compound & space group & system & method & remark & result \\
\hline
gas-phase electron-impact dissociative ionization e + TaClBr$_4$ → TaClBr$_3$⁺ + Br + 2e & - & - & PBE0-D3(BJ)//ωB97X-D3(BJ) & not checked against measurements & minimum energy thermochemically required for the reaction at 0 K 9.84 eV \\
aqueous conversion of [CrO2F2] (tetrahedral, singlet) to [CrO2F2(H2O)2] (octahedral, singlet) & - & water gained or lost referenced to the liquid & ωB97M-V/SMD//B3LYP-D4 with no outer waters & not checked against measurements & change in standard Gibbs free energy at 25 °C 16.0 kJ/mol \\
a-InGaZnO (In:Ga:Zn = 3:1:2) & - & O atom (bonded to 2 In and 1 Zn; 3.65 Å from the defect) at interstitial H (charge +1; as a hydroxyl; nearest metals In at 2.6 Å, In at 2.6 Å, In at 2.7 Å, In at 3.1 Å and In at 3.3 Å) & HSE06 on r2SCAN geometries & such values missed their lab check; a learned potential made the glass & ¹⁷O quadrupolar coupling constant C_Q 4.94 MHz \\
Σ67 (972)[-111] symmetric tilt grain boundary in bcc Mo & - & - & PBEsol + Landauer transport & the same calculation in r2SCAN missed its lab check & ASR (area-specific resistance) 0.731 fΩ m²; 1 − T̄ (T̄ = mean electron transmission probability) 47.2 %; Landauer G/A 0.6452 ×10¹⁵ S/m² \\
gas-phase silylation reaction InCl$_3$ + SiH$_2$Cl$_2$ → In(SiHCl$_2$)Cl$_2$ + HCl & - & - & transition-state theory with Eckart tunneling on ωB97M-V//ωB97X-D3(BJ) & not checked against measurements & log10 of the high-pressure-limit rate constant (cm³ molecule⁻¹ s⁻¹) at 100 °C -36.3; log10 of the high-pressure-limit rate constant (cm³ molecule⁻¹ s⁻¹) at 200 °C -31.7; log10 of the high-pressure-limit rate constant (cm³ molecule⁻¹ s⁻¹) at 300 °C -28.7; log10 of the high-pressure-limit rate constant (cm³ molecule⁻¹ s⁻¹) at 400 °C -26.5 \\
diamond cubic Si & - & germanium–hydrogen complex (Ge$_{Si}$–H$_{i}$), charge -1, C3v symmetry, local vibrational mode: the highest of 2, mainly a stretch of Si-H & r2SCAN & - & fraction of the mode's kinetic energy localized on the defect's H atom 0.98; angle between ⟨111⟩ and the displacement of the defect H atom 0 ° \\
a-Ga$_2$O$_3$ & - & O atom (bonded to 3 Ga; 3.05 Å from the defect) at an O vacancy holding two H (charge +2; as one H on metal and a hydroxyl; the missing O was bonded to 3 Ga; nearest metals Ga at 1.8 Å, Ga at 1.8 Å, Ga at 2.6 Å, Ga at 3.1 Å and Ga at 3.5 Å) & LAK on r2SCAN geometries & such values missed their lab check; a learned potential made the glass & ¹⁷O quadrupolar coupling constant C_Q 4.11 MHz \\
fragmentation of adsorbed AlH$_2$(CH$_3$) into AlH$_2$ and CH$_3$ adspecies on Al-terminated Al$_3$Ta(110) & - & - & rev-vdW-DF2 & this method missed its lab check & forward activation barrier from the adsorbed reactant 0.91 eV; apparent activation energy relative to the gas-phase reactant -1.27 eV \\
hexagonal TaSi$_2$ & P6$_2$22 & stacking fault in the (0001) plane, R = 1/6[2-1-10] & r2SCAN & this method missed its lab check & fault energy per unit area 368 mJ/m² \\
GaN(10-10) with NH$_2$ and H coadsorbed on all surface Ga and N sites, respectively (one per site) & - & reaction N-GaMe2* + NH2 → N-GaMe(CH2)* + NH3 (hydrogen abstraction by a radical; following N-H* + GaMe3 → N-GaMe2* + CH4; the grafted Ga is bonded to one N and one NH2 of the surface), periodic cell with a 0.99 nm² cross section & r2SCAN+rVV10 & no other adsorption site was searched & ZPE correction to the pre-reaction adsorption energy 0.03 eV \\
α-Al$_2$O$_3$ & R-3c & carbon–zinc complex (C$_{Al}$–Zn$_{Al}$), charge +2, C1 symmetry, local vibrational mode: the 2nd highest of 3 & HSE06 at r2SCAN's lattice & its lab check passed, but had no case like this & harm. freq. 1422 cm⁻¹ \\
wurtzite Al0.75Sc0.25N with Zn on 4.17% of the cation sites and Hf on 4.17% of the cation sites & - & stress-free, one quasi-random Al32Sc12Hf2Zn2N48 cell, single domain & r2SCAN & not checked against measurements & second-order elastic constant C11 314 GPa; second-order elastic constant C12 144 GPa; second-order elastic constant C13 129 GPa; second-order elastic constant C33 234 GPa; second-order elastic constant C44 99 GPa \\